DFT results

GW (G0W0 from HSE06) run on GaAlS₂Se [Cm], (100) biaxial strain, ε = +1% finished: calculated energy band gap = 3.6 eV
LAK run on orthorhombic NiGe [Pnma], -3% biaxial strain in the (001) plane, other dimensions held finished: calculated energy band gap = 0.0 eV
B3PW91 run on rock salt zinc monoxide [Fm3̄m] finished: calculated energy band gap = 3.0 eV [experiment: ZnO (phase not stated): band gap 3.25 eV (nominal ZnOx contact layer)]
DFT (r2SCAN) run on intermetallic TiCrRu₅Ir [Amm2], at p = 4 GPa finished: calculated energy band gap = 0.0 eV
hybrid DFT (HSE06) run on intermetallic TiMnAu₄ [C2/m] finished: calculated energy band gap = 0.0 eV
hybrid DFT (HSE06) run on lanthanum nitride (La₄N₃) [I4/mmm] finished: calculated energy band gap = 0.0 eV
M06-SX run on In₂AlP₂As [I4̄m2] finished: calculated energy band gap = 1.8 eV
HSE03+SOC run on TiNb6Ga [Amm2] finished: calculated energy band gap = 0.0 eV